At the PET-OMat-S+D3(BJ) (machine-learned potential) level, MgHg2STeSe (P1) shows a volume of 28.8 Å³ per atom.
At the GGA-PBEsol level, ZnCu<sub>4</sub> (C2/m) shows a volume of 11.7 Å³ per atom.
According to r²SCAN, MoWPt6Cu4 (I4/mmm) has a volume of 14.1 Å³ per atom.
At the PET-MAD-S 1.6 (machine-learned potential) level, YPtGa4 (Cmcm) shows a volume of 18.1 Å³ per atom.
At the GGA-PBEsol level, U<sub>4</sub>Ir<sub>4</sub>TlIn (P4/m) shows a volume of 20.1 Å³ per atom.
At the GGA-PBEsol level, Ba<sub>3</sub>Sc<sub>2</sub>Bi<sub>4</sub> (C2/m) shows a volume of 37.4 Å³ per atom.
According to MEAM (force field), NiFe<sub>3</sub>Co<sub>3</sub> (Fmm2) has a volume of 11.4 Å³ per atom.
According to PET-OMat-S (machine-learned potential), Ti2Si (I4/mcm) has a volume of 15.6 Å³ per atom.
At the r²SCAN level, LaRuGe (P4/nmm) shows a volume of 22.2 Å³ per atom.
At the r²SCAN level, YIr3Al2 (P6/mmm) shows a volume of 16.8 Å³ per atom.
According to GGA-PBEsol, Ba<sub>2</sub>PbF<sub>6</sub> (Immm) has a volume of 18.6 Å³ per atom.
At the r²SCAN+D3(BJ)-ATM level, CdZn<sub>2</sub>Se<sub>3</sub> (P31m) shows a volume of 24.4 Å³ per atom.